Compound; Symmetry; System; Method; Remark; Isotropic ⁴³Ca hyperfine coupling a [MHz]; Anisotropic ⁴³Ca hyperfine constant b (A∥ = a + 2b) [MHz]
monoclinic HfO2; P21/c; Ca on Hf's site next to S on O's site, charge -1, spin 1/2, on the O site with 3 Hf at a mean 2.08 Å, about C1 symmetry, nucleus: Ca with 6 O at 2.19 to 2.40 Å and 1 S at 2.90 Å, part of the defect, 2.9 Å from the atom with the most spin; DD-PBE0 on HSE06 geometries; "this charge is never the stable one; the isotropic part lacks core polarization"; -2.09; -0.94
β-Ga2O3; C2/m; C on O's site next to Ca on Ga's site, charge 0, spin 1/2, on the O site with 3 Ga at a mean 1.91 Å and the Ga site with 6 O at a mean 2.00 Å, about C1 symmetry, nucleus: Ca with 5 O at 2.16 to 2.34 Å and 1 C at 2.58 Å, part of the defect, 2.58 Å from the atom with the most spin; DD-PBE0 on HSE06 geometries; the isotropic part lacks core polarization; -19.4; -2.64
hexagonal GaN; -; Ca_Ga–As_N center, charge +2, spin 1/2, about C1 symmetry, nucleus: Ca with 6 N at 2.17 to 2.65 Å and 2 Ga at 2.55 to 2.66 Å, part of the defect, 2.76 Å from the atom with the most spin; DD-PBE0 on HSE06 geometries; the isotropic part lacks core polarization; -6.17; 0.28
wurtzite AlN; P63mc; Ca on Al's site next to Ge on Al's site, charge +1, spin 1/2, about C1 symmetry, nucleus: Ca with 5 N at 2.17 to 2.90 Å, part of the defect, 2.21 Å from the atom with the most spin; r2SCAN on HSE06 geometries; the isotropic part lacks core polarization; -11.3; -8.44
alpha-Al2O3; -; point defect Ca_Al, charge +2, spin 3/2, about C3 symmetry, nucleus: Ca with 6 O at 2.16 to 2.27 Å, part of the defect, 4.12 Å from the atom with the most spin; PBEsol on HSE06 geometries; "the ground state is unsure; the isotropic part lacks core polarization"; -6.46; 0.78
baddeleyite (ZrO2); -; N_O–Ca_Zr center, charge +2, spin 1/2, on the O site with 3 Zr at a mean 2.09 Å, about C1 symmetry, nucleus: Ca with 6 O at 2.17 to 2.37 Å and 1 N at 2.94 Å, part of the defect, 2.94 Å from the atom with the most spin; r2SCAN on HSE06 geometries; the isotropic part lacks core polarization; 0.60; -0.16